DFT results

ZrAl3 [I4/mmm], cleavage on the (110) plane, D023 structure, a cut that shares one atomic plane's atoms between the two sides, with Al outermost on both sides | r2SCAN (remark: this cut was chosen for its relaxed work, and a flat one may break fewer bonds) | broken-bond density: 49.3 per nm²
GaAs (F-43m) with Sc on 1.56% of the Ga sites (3.4×10²⁰ cm⁻³), periodic array of neutral dopants, at the undoped r2SCAN lattice, no spin-orbit coupling | TASK on r²SCAN geometries (remark: not checked against measurements) | Sc d second-lowest conduction-band level, mean energy relative to the valence band maximum: 2.77 eV | onset of the second-lowest Sc d-derived conduction-band level above the VBM: 2.72 eV | E_top(second-lowest Sc d level, in CB) − E_VBM: 2.81 eV | filling of the second-lowest Sc d level in the conduction band: 0.0 % | Sc projection of the second-lowest Sc d-like band in the CB: 42 %